Simulation summary

- intermetallic Pt3Pd4 [R3, No. 146], on the lattice of Pt3Ni4: HSE06 computed VBM–CBM gap 0.0 eV